DFT results

crystal, case, functional, remark, result
melt-quenched amorphous InGaZnO4 (quench rate 3 K/ps), "Ga atom (bonded to 4 O; 3.75 Å from the defect) at an O vacancy (charge +2; the missing O was bonded to 3 In; nearest metals In at 2.2 Å, In at 2.3 Å, In at 2.4 Å, Zn at 2.8 Å and Ga at 3.4 Å)", HSE06 on r²SCAN geometries, such values missed their lab check; a learned potential made the glass; includes a lasting rearrangement of the glass, ⁷¹Ga NMR quadrupolar coupling parameter C_Q 23.9 MHz
glassy Ga2O3, "Ga atom (bonded to 4 O; to 5 O without the defect; 2.30 Å from the defect) at an O vacancy (charge +2; the missing O was bonded to 3 Ga; nearest metals Ga at 2.1 Å, Ga at 2.1 Å, Ga at 2.3 Å, Ga at 2.7 Å and Ga at 3.1 Å)", DFT-r2SCAN, such values missed their lab check; a learned potential made the glass, ⁷¹Ga NMR quadrupolar coupling parameter C_Q 15.7 MHz; η (EFG) 0.48
a-InGaZnO (In:Ga:Zn = 1:3:6), "Ga atom (bonded to 5 O; 3.49 Å from the defect) at interstitial H (charge -1; as H on metal; nearest metals Ga at 1.6 Å, Zn at 1.9 Å, Ga at 2.5 Å, Zn at 3.2 Å and Zn at 3.5 Å)", LAK on r²SCAN geometries, "such values missed their lab check; a learned potential made the glass; usually not the lowest form at this charge; the sign means little, as η is near 1", ⁷¹Ga NMR quadrupolar coupling parameter C_Q -12.6 MHz
a-InGaZnO (In:Ga:Zn = 1:3:2), "Ga atom (bonded to 4 O at 1.84 to 1.87 Å), melt-quench model no. 7, without defects", HSE06 on r²SCAN geometries, such values missed their lab check; a learned potential made the glass, ⁷¹Ga NMR quadrupolar coupling parameter C_Q -8.2 MHz